First-principles data

crystal; system; method; remark; result
WBr5* + SiI3* → WBr4* + SiBrI3* on tetragonal WSi2(112) (Si termination); -; r2SCAN+rVV10//rev-vdW-DF2; "the same calculation in rev-vdW-DF2 missed its lab check; only an estimate, as no saddle converged"; activation barrier from the separately adsorbed reactants 1.13 eV
reaction Ru(chd)(CO)3* + O* → Ru(CO)3* + cyclo[CH(O)CH2CH2CHCHCH]* on Ru(0001); chd: 1,3-cyclohexadiene; RPBE//rev-vdW-DF2; only an estimate, as no saddle converged; activation barrier from the separately adsorbed reactants 2.36 eV
elementary step H2O(ads) + Cl(ads) → HCl(ads) + OH(ads) on the Si-terminated (111) surface of NiSi2; -; r2SCAN+rVV10//rev-vdW-DF2; "the same calculation in rev-vdW-DF2 missed its lab check; a lower minimum lies just before the saddle; the top lies below the separated reactants or products"; activation barrier from the separately adsorbed reactants 0.22 eV
reaction H2* + Cl* → HCl* + H* on Al/Ni-terminated NiAl(110) precovered with 8.5 Cl per nm²; 0.94 nm² cell; r2SCAN+rVV10//rev-vdW-DF2; "the same calculation in rev-vdW-DF2 missed its lab check on clean surfaces' barriers; the barrier may be too high, as the path starts above the reactants' lowest state; the layer rearranges into a higher form than its reference, and a lower one may exist"; "activation barrier from the separately adsorbed reactants 1.18 eV; reverse activation barrier from the separately adsorbed products 0.90 eV; energy of the transition state less that on the clean surface, both relative to the gas 1.31 eV"
reaction of adsorbed cyclo[CCCH2CH2CHCHCHCH2] with adsorbed O to adsorbed cyclo[CCCH2CH2CCHCHCH2] and OH on Rh(211); -; r2SCAN+rVV10//rev-vdW-DF2; "the same calculation in rev-vdW-DF2 missed its lab check; the slab's lower magnetic state isn't used"; activation barrier from the separately adsorbed reactants 1.76 eV
the reaction TiI2* + H* → TiI* + HI* on Al-terminated Al3Ti(110); -; r2SCAN+rVV10//rev-vdW-DF2; "the same calculation in rev-vdW-DF2 missed its lab check; only an estimate, as no saddle converged"; activation barrier from the separately adsorbed reactants 2.08 eV
CH3CO* + O* → CH2CO* + OH* step on the (111) surface of Ni; -; rev-vdW-DF2; "this method missed its lab check; the barrier may be too low, as DFT didn't follow the whole path"; activation barrier from the separately adsorbed reactants 1.14 eV
MoO(OH)* + H* → MoO* + H2O* step on the (321) surface of Mo; -; rev-vdW-DF2; "this method missed its lab check; only an estimate, as no saddle converged"; activation barrier from the separately adsorbed reactants 1.37 eV
the reaction CH2CHCH2* + O* → CH2CCH2* + OH* on Cu(111); -; optB88-vdW//rev-vdW-DF2; the same calculation in rev-vdW-DF2 missed its lab check; activation barrier from the separately adsorbed reactants 1.19 eV
protonation of adsorbed acac by NH3* to form Hacac* and NH2* on Ir(111); Hacac: acetylacetone (enol), acac: acetylacetonate; RPBE//rev-vdW-DF2; -; activation barrier from the separately adsorbed reactants 1.31 eV
the reaction TiF4* + Al* → TiF3* + AlF* on Al-terminated γ-TiAl(110); -; RPBE//rev-vdW-DF2; "the saddle is only one stage's, and another may be higher; DFT didn't follow the whole path"; activation barrier from the separately adsorbed reactants 0.49 eV
elementary step MoO2Cl2* + SiH3* → MoO2Cl* + SiH3Cl* on Si-terminated Mo5Si3(110); -; rev-vdW-DF2; this method missed its lab check; activation barrier from the separately adsorbed reactants 1.28 eV
reaction H2O* + O* → 2 OH* on Si-terminated C54-TiSi2(111); -; r2SCAN+rVV10//rev-vdW-DF2; the same calculation in rev-vdW-DF2 missed its lab check; activation barrier from the separately adsorbed reactants 0.08 eV
reaction Ti(CH3CH(CH3)O)4(NH2)* + H* → Ti(CH3CH(CH3)O)3(NH2)* + CH3CH(CH3)OH* on N/Ti-terminated TiN(100); -; r2SCAN+rVV10//rev-vdW-DF2; "the same calculation in rev-vdW-DF2 missed its lab check; the saddle is only one stage's, and another may be higher; the barrier may be too low, as DFT didn't follow the whole path; DFT didn't follow the whole path"; activation barrier from the separately adsorbed reactants 1.76 eV
reaction Ta(N(CH3)2)2* + H* → Ta(N(CH3)2)* + HN(CH3)2* on N-terminated ε-TaN(10-11); -; r2SCAN+rVV10//rev-vdW-DF2; "the same calculation in rev-vdW-DF2 missed its lab check; the saddle is only one stage's, and another may be higher; DFT didn't follow the whole path"; activation barrier from the separately adsorbed reactants 2.25 eV
Al(CH3)_ads + H_ads → Al_ads + CH4_ads on aluminum-terminated Al3Ta(110); -; r2SCAN+rVV10//rev-vdW-DF2; "the same calculation in rev-vdW-DF2 missed its lab check; a lower minimum lies just before the saddle"; activation barrier from the separately adsorbed reactants 1.49 eV
reaction NH3* + I* → NH2* + HI* on Si-terminated ZrSi2(021) (axes c < a < b); -; rev-vdW-DF2; this method missed its lab check; activation barrier from the separately adsorbed reactants 1.41 eV
surface step Al(C2H5)* + H* → Al* + C2H6* on the Al/Ir-terminated IrAl(110) surface; -; r2SCAN+rVV10//rev-vdW-DF2; the same calculation in rev-vdW-DF2 missed its lab check; activation barrier from the separately adsorbed reactants 1.90 eV
reaction Pt(MeCp)* + H* → Pt* + MeCpH* on Si-terminated PtSi(011) (axes b < a < c); MeCpH: 1-methylcyclopentadiene; rev-vdW-DF2; "this method missed its lab check; the saddle is only one stage's, and another may be higher; DFT didn't follow the whole path; the saddle is mainly another motion than the bond's breaking"; activation barrier from the separately adsorbed reactants 1.70 eV
CH3CC* + O* → CH2CC* + OH* step on the (0001) surface of Co; -; RPBE//rev-vdW-DF2; -; activation barrier from the separately adsorbed reactants 1.43 eV
elementary step Si2H6(ads) + Br(ads) → SiH3SiH2(ads) + HBr(ads) on the Si-terminated (110) surface of Mo3Si; -; rev-vdW-DF2; "this method missed its lab check; an adsorbate has partly split"; activation barrier from the separately adsorbed reactants 0.97 eV
C2H4* + O* → CH2CH* + OH* step on the (111) surface of Pt; -; RPBE//rev-vdW-DF2; -; activation barrier from the separately adsorbed reactants 1.48 eV
reaction Co(tmeda)Cl2* + H* → Co(tmeda)Cl* + HCl* on Co/Si-terminated CoSi(100); tmeda: tetramethylethylenediamine; RPBE//rev-vdW-DF2; "the barrier may be far too high, as the path may not begin at the reactant's lowest pose; probably too high; only an estimate, as no saddle converged"; activation barrier from the separately adsorbed reactants 1.33 eV
the reaction Al(C2H5)* + H* → Al* + C2H6* on Al/Rh-terminated RhAl(110); -; RPBE//rev-vdW-DF2; -; activation barrier from the separately adsorbed reactants 1.84 eV